Si substituting for Ru in amorphous Ru50Ti50, site-averaged / r2SCAN meta-GGA (remark: not checked against measurements; a learned potential made the glass) / substitution energy with bulk Si and bulk Ru as reference states -0.97 eV
gas-phase oxidative addition Pt(CH3)2(cod) + CH3CH2I → Pt(C2H5)(CH3)2(cod)I, cod: 1,5-cyclooctadiene / r2SCAN-D4//ωB97X-D3(BJ) (remark: the same calculation in ωB97M-V missed its lab check on transition metals' reaction enthalpies) / enthalpy of reaction at 298 K -7.1 kJ/mol
a-InGaZnO (In:Ga:Zn = 2:3:1), Zn atom (neighbours O at 1.85, 1.89, 2.07 and 2.13 Å; nearest metal Zn at 2.75 Å), quenched sample no. 8, free of defects / HSE06 ΔSCF on r2SCAN geometries (remark: not checked against measurements; a learned potential made the glass) / EB(Zn 2p) − ⟨EB(Zn 2p, defect-free film)⟩ 0.24 eV
the reactant complex of the gas-phase ligand exchange Ru(CH3)Cp(CO)2 + Al(CH3)3 → Ru(CH3)2(CO)2 + Al(CH3)2Cp, singlet / ωB97X-D3(BJ) / relative entropy at 298 K and 1 bar (vs. separated reactants) -185.2 J/(mol K) / sum of Hirshfeld charges on the atoms of the first reactant 0.31 e
a-InGaZnO (In:Ga:Zn = 3:1:2), Ga atom (neighbours O at 1.87, 1.92, 1.96 and 2.02 Å; H at 1.73 Å; nearest metal In at 3.03 Å; 1.73 Å from the defect) at interstitial H (charge -1; as H on metal; nearest metals Ga at 1.7 Å, In at 1.9 Å, In at 2.3 Å, Zn at 3.2 Å and Ga at 3.5 Å) / r2SCAN meta-GGA (remark: such values missed their lab check; a learned potential made the glass; usually not the lowest form at this charge) / C_Q (e²qQ/h) of ⁷¹Ga 12.3 MHz / EFG asymmetry parameter η 0.73
Ge, Bi_{Ge}-P_{Ge} complex, overall spin moment 1 μB when the defect charge is +1, 0 μB when it is 0 / r2SCAN meta-GGA (remark: one charge is never the lowest (negative U); it has rearranged away from the named sites; one vibration describes it poorly; such barriers missed their lab check, and real ones can be far lower) / Eb,p (classical, CC diagram, q = 0 before capture) 0.12 eV
amorphous InGaZnO4 with 6.9 OH per nm², band of the bend of OH bonded to two Zn (mixed with the bend of OH bonded to Ga and In; the lower in wavenumber of 2 such; one mode per cell) at the reacting site before the step O-H* + O-AlMe2* → (O)2AlMe* + CH4 (earlier: AlMe3 monomer binds at O-H and loses Me as CH4), 1.2 nm² cell / DFT (PBEsol) (remark: not checked against measurements; one small patch, and a learned potential made the glass) / IR intensity per cell from the dynamic dipole normal to the surface 0.1 km/mol
bulk diffusion of Si in Mo / RPBE (remark: the same calculation in r2SCAN missed its lab check) / overall diffusion activation energy (migration plus any defect formation) 3.79 eV
gas-phase oxidative addition of HF to PtCl2(CO)2 to form PtHCl2F(CO)2 / ωB97X-D3(BJ) / q(Pt) (Hirshfeld, reactant 1) 0.33 e / reacting F-H bond distance in reactant 2 0.93 Å / F-H Mayer BO (reacting bond, reactant 2) 0.97 / Hirshfeld charge at the F center of the second reactant -0.22 e
amorphous In-Ga-Zn oxide (In:Ga:Zn = 1:2:1), Zn atom (bonded to 4 O; 3.43 Å from the defect) at interstitial H (charge -1; as a hydroxyl; nearest metals In at 2.5 Å, Zn at 2.6 Å, In at 2.7 Å, In at 2.7 Å and Zn at 2.8 Å) / HSE06 on r2SCAN geometries (remark: such values missed their lab check; a learned potential made the glass; it may ionize in a larger cell; metals trap two of the electrons, and in HSE06 such forms are almost never as stable as charge +1; includes a lasting rearrangement of the glass) / C_Q (e²qQ/h) of ⁶⁷Zn 36.5 MHz
a 4-atom Mn cluster on bare Si(100), with buckled dimers (p(2×2)), lowest form found, unreacted with the surface / rev-vdW-DF2 (remark: the same calculation in r2SCAN+rVV10 missed its lab check; the intact adatom is only metastable; its magnetic state differs between methods; the flat form isn't level) / energy gain per atom on clustering of isolated adatoms (positive if clustering is favorable) 0.28 eV
zircon (ZrSiO4), F_{O}-P_{Si} complex, charge -1, spin 1/2, about C1 symmetry, nucleus: Si with 4 O at 1.60 to 1.63 Å, 3.65 Å from the atom with the most spin / PBEsol on HSE06 geometries (remark: this charge is never the stable one) / ∫(ρ↑ − ρ↓) dV over the atom's Voronoi cell 0.004 electrons